r²SCAN gives a neutral F interstitial in Ba2CuWO6 (space group I4/mmm) (30-atom cell) a largest shift of a host atom of 1.531 Å. GGA-PBEsol gives Pb3ZnSTeSe2 (space group Amm2) (remark: doubtful: the cell and its end members may not have kept one structure) an energy of mixing from Pb3ZnSTe3 and Pb3ZnSSe3 in the Amm2 structure of 28.96 meV/atom. r²SCAN gives substitutional Li on the Hf site in cubic hafnium(IV) nitride (1 out of 12) (remark: doubtful: the moment doesn't fit the electron count, so bands are partly filled on this k-mesh) a net spin moment of the cell of 1.141 μB and a largest spin moment on one atom of 0.152 μB. vdW-DF2 predicts that the (100) surface of Fe8Pt (space group I4/mmm) (17.1 Å film) has a density of states within about 0.2 eV of the Fermi level of 1.210 states/eV per atom, a spin polarisation near the Fermi level of -0.41 % and a largest spin moment on one atom of 2.750 μB. r²SCAN predicts that the (010) surface of MgHgZnTe3 (space group Cm) (6.7 Å film) has a surface energy of 0.29 J/m2. HSE predicts that a neutral missing K atom in K2IrBr6 (potassium hexabromoiridate(IV)) (space group C2/m) (36-site supercell) has a largest spin moment on one atom of 0.820 μB. GGA-PBEsol predicts that NbIrCo (space group P63/mmc) has a lowest optical phonon at the zone centre (negative if imaginary) of 110.0 cm⁻¹. MS-PBEl predicts that a neutral missing Os atom (12-fold site) in hexagonal Laves phase YbOs2 (36-site supercell) has a density of states within about 0.4 eV of the Fermi level of 0.953 states/eV per atom. PET-OMat-S (machine-learned potential) gives the (11-20) facet of RbZnP (space group P63/mmc) (film thickness 8.1 Å) a surface energy of 0.35 J/m2. r²SCAN gives Ag3GaAl2 (space group Pmmn) a density of states within about 0.4 eV of the Fermi level of 0.229 states/eV per atom. GGA-PBEsol predicts that neutral Sn on the Te site (next to 6 Sn) in Sn4Ge2S3Te3 (space group Pm) (relative to the pure elements, supercell of 24 atoms) has a formation energy of 1.23 eV. GGA-PBEsol predicts that neutral Pd on the Si site (next to 3 Hf and 6 Pd) in HfPdSi (space group P31m) (27-site supercell) (remark: doubtful: the average over energy may be far from the value at the Fermi level itself, and can even change the other way) has a density of states within about 0.4 eV of the Fermi level of 0.461 states/eV per atom. rVV10 gives the neutral Li interstitial in Hf2ZrNb2S10 (space group P3m1) (45-site supercell) a density of states within about 0.4 eV of the Fermi level of 0.397 states/eV per atom. GGA-PBEsol gives substitutional Na on the In site in chalcopyrite silver indium sulfide (space group I-42d) (1 out of 8) a substitution energy of 1.24 eV. HSE predicts that substitutional Cd on the Al site in CrCuAl (space group P4/nmm) (1 out of 8) has a density of states within about 0.4 eV of the Fermi level of 0.234 states/eV per atom. DFT-LDA predicts that the (11-20) facet of Mg2SeTe (space group P3m1) (film thickness 13.2 Å) has an ionization potential of 6.06 eV. MS1 gives Mg5Zn (space group R32) a density of states within about 0.2 eV of the Fermi level of 0.318 states/eV per atom. MACE-MPA-0 (machine-learned potential) predicts that the (100) facet of Gd2S3-type scandium oxide (film thickness 11.2 Å) has a surface energy of 0.68 J/m2. GGA-PBEsol gives MgZn3SeTe3 (space group Cm) a volume of 27.7 Å³/atom. PBEsol+DMFT gives Al substituting for Fe in MnFePt4Ga2 (space group P4/mmm) (1 in 4) a largest lasting moment of a d shell in the paramagnet of 3.864 μB and a largest instantaneous moment of a d shell of 3.970 μB. r²SCAN gives a neutral Pd vacancy (site 2 of 3) in Ba2SrPd4Sn3 (space group P-4m2) (30-atom cell) a mean outward shift of the defect site's first shell of neighbours of -0.004 Å and a largest shift of a host atom of 0.150 Å. r²SCAN predicts that EuZn2SiGe (space group Cmcm) has a density of states within about 0.4 eV of the Fermi level of 0.500 states/eV per atom, a spin polarisation near the Fermi level of 55.56 % and a largest spin moment on one atom of 6.494 μB. r²SCAN gives the (010) facet of BaCu2P4 (space group Fddd) (film thickness 7.5 Å) a surface energy of 0.79 J/m2. HSE predicts that MgCd5S6 (space group P3m1) has a calculated widest gap near the Fermi level of 2.383 eV and a calculated gap between filled and empty levels of 2.383 eV. HSEsol predicts that the (11-20) facet of ZnMoN2 (space group P63mc) (film thickness 7.2 Å) has an ionization potential of 4.32 eV. r²SCAN gives substitutional In on the Ti site (site 1 of 2) in NbTi2SnS8 (space group C2) (1 out of 8) a density of states within about 0.4 eV of the Fermi level of 0.259 states/eV per atom. vdW-DF-C09 gives substitutional Ta on the Nb site in Ba2FeNbO6 (barium iron niobate) (space group Fm-3m) (1 out of 4) (remark: not the ground state; doubtful: it includes the strain energy of another functional's geometry) a substitution energy of -0.71 eV. PET-MAD-S 1.6 (machine-learned potential) predicts that Ba4PoI4 (space group C2/m) has a formation energy of -1.92 eV/atom. r²SCAN gives Sn3Ge4S3Te4 (space group Cm) a calculated widest gap near the Fermi level of 0.490 eV and a calculated gap between filled and empty levels of 0.490 eV. HISS predicts that the (11-20) facet of Pb2CdSnTe4 (space group R3m) (film thickness 4.5 Å) has a calculated band gap of 1.78 eV. HSE predicts that the (0001) facet of AgCu8 (space group R-3) (film thickness 12.5 Å) (remark: doubtful) has a density of states within about 0.2 eV of the Fermi level of 0.281 states/eV per atom. HSE gives the (100) surface of ZrMoGe (space group Pnma) (7.0 Å film) a density of states within about 0.2 eV of the Fermi level of 0.478 states/eV per atom.